First-principles data

compound; space group; case; theory; remark; isotropic HFCC of ⁸⁹Y [MHz]; anisotropic ⁸⁹Y hyperfine parameter b (A∥ = a + 2b) [MHz]
cubic yttrium(III) oxide; Ia3̄; defect pair of a hafnium substitutional on yttrium and a germanium substitutional on yttrium (Hf_Y–Ge_Y), charge -1, spin 1/2, on the Y site with 6 O at a mean 2.28 Å and the Y site with 6 O at a mean 2.28 Å, about C1 symmetry, nucleus: Y with 6 O at 2.20 to 2.35 Å, 3.42 Å from the atom with the most spin; PBEsol on HSE06 geometries; the isotropic part lacks core polarization; -9.93; -1.68